An O atom (neighbours In at 2.12 Å (which has 5 O), In at 2.19 Å (5 O), In at 2.38 Å (5 O)) in reduced-density amorphous InGaZnO₄ (ρ = 4.75 g cm⁻³) (defect-free, quenched sample 3, 1 eV broadening, energy scale calibrated to ZnO's measured peak) was studied in r2SCAN with half a core hole (remark: such values missed their lab check; a learned potential made the glass), where its onset energy of the oxygen K-edge NEXAFS spectrum at the 0.25 Mb level equals 530.61 eV, its normalized first moment of the O K-edge XAS spectrum over 528–548 eV equals 537.62 eV, its O K-edge XAS peak position (1st of 2 peaks) equals 532.9 eV and its O K-edge XAS peak position (peak 2 of 2) equals 537.8 eV.